Simulation summary

| compound | system | functional | remark | result |
|---|---|---|---|---|
| product complex for the gas-phase ligand-exchange reaction TaH2I3 + AlH3 → TaH3I2 + AlH2I | spin singlet | ωB97X-D3(BJ) | - | relative entropy at 298 K and 1 bar (vs. separated reactants) -147.5 J/(mol K); length of the additional Ta-Al bond between the two reactants 2.74 angstrom; Mayer bond index of the additional Ta–Al bond joining the two reactants 0.49; length of the additional Ta-H bond between the two reactants 1.87 angstrom; Mayer bond index of the additional Ta–H bond joining the two reactants 0.49; length of the additional H-Al bond between the two reactants 1.70 angstrom |
| baddeleyite (ZrO2) | Cl dopant on an O site neighboring a Sr dopant on a Zr site (Cl_{O}–Sr_{Zr}), charge -2, spin 1/2, on the O site with 3 Zr at a mean 2.09 Å, about C1 symmetry, nucleus: Cl with 2 Zr at 2.45 to 2.49 Å, 2 O at 2.60 to 2.68 Å and 1 Sr at 2.74 Å, part of the defect, 2.49 Å from the atom with the most spin | HSE06 | - | N↑ − N↓ in the atom's Voronoi cell 0.013 electrons; integrated p spin density inside the atomic PAW sphere -0.002 electrons; d-orbital spin population in the atom's PAW sphere 0.003 electrons |
| reaction Mo(C6H6)2* → Mo(cyclo[CCHCHCHCHCH])(C6H6)* + H* on Mo/Si-terminated tetragonal MoSi2(110) | - | harmonic transition-state theory on RPBE//rev-vdW-DF2 | - | log10 kb (s⁻¹ per site, unit coverages) at 300 °C -2.8; log10 of the reaction probability per gas-surface collision at 300 °C -11.0 |
| initially bare tetragonal SrTiO3(001), TiO2-ended, after replacing 5.0 O per nm² by 2 F each | 1.21 nm² cell | HSE06//r2SCAN+rVV10 | a rebuilt layer, which a real surface needn't reach; the slab may be too thin | valence band maximum of the slab's upper half relative to vacuum -7.98 eV; LUMO energy of the top half of the slab with respect to the vacuum level -4.31 eV |